We ran DFT (r2SCAN) on Hf3PtC in P4/mmm and found that its formation energy is -0.81 eV/atom.
We ran DFT (r2SCAN) on C1 Li5 N3 in P3m1 and found that its formation energy is -0.58 eV/atom.